Computed values

formula	space group	functional	remark	E_mix (ref. LaC2 and LaB2, both I4/mmm) [meV atom⁻¹]
La2BC3	Amm2	r²SCAN	doubtful: the cell and its end members may not have kept one structure	-50.77